Computed values

* the reaction Mo(HF)N* → MoN* + HF* on Mo/N-terminated β-Mo2N(001): rev-vdW-DF2 Mo-F distance in the transition state (breaking bond) 3.10 Å, magnitude of the transition state's imaginary frequency (rigid slab) 96 cm-1, net Bader charge on the adsorbate in the transition state -0.67 e, zero-point correction to the forward barrier 0.01 eV
* *MoF2 + *H → *MoF + *HF on Mo(110): rev-vdW-DF2 (remark: a lower path, on which other bonds change too, may exist) Mo-F distance in the transition state (breaking bond) 3.37 Å, F-H distance in the transition state (forming bond) 0.97 Å, magnitude of the transition state's imaginary frequency (rigid slab) 64 cm-1, net Bader charge on the adsorbate in the transition state -0.52 e, zero-point correction to the forward barrier 0.03 eV